Computed values

a RuAl bicrystal (CsCl structure type) with Al atoms replaced by Cl at its Σ9 (221)[1-10] symmetric tilt boundary (solute coverage 1.25 atoms/nm²) was studied in DFT-PBEsol (remark: not checked against measurements), where its segregation energy at the most favorable site relative to the corresponding bulk RuAl site, negative if segregating equals -0.87 eV.